DFT results

PBEsol predicts that the band of the rock of CH3 bonded to N (the 3rd highest in wavenumber of 3 such; 3 modes per cell) at the reacting site after the step O-Mo(NMe2)3* → O-MoH(NMe2)2* + MeN=CH2 (earlier: Mo(NMe2)4 binds at O-H and loses NMe2 as HNMe2) on hydroxylated (101) face of α-cristobalite SiO2 with 4.9 OH nm⁻² present as single silanols (lateral cell size 1.6 nm²) (remark: such values missed their lab check in r2SCAN+rVV10; the product may have lower forms) has a harmonic wavenumber (intensity-weighted mean) of 1022 cm-1.